Computed values

Al3InSc2N6 in P31m, trigonal | DFT (PBEsol) | mean electron mass: 0.34 m_e
GaNi2Sb(100) surface in Pmn2_1, orthorhombic, 3.7 Å thin film | PET-OMat-S (machine-learned potential) | surface energy: 0.91 J/m2
NiAs-type NiBi in P63/mmc, neutral Ni vacancy, 32-atom cell | DFT (PBEsol) | density of states within about 0.4 eV of the Fermi level: 0.630 states/eV per atom
ScBN2 in C2/m | BLYP | density of states within about 0.2 eV of the Fermi level: 0.106 states/eV per atom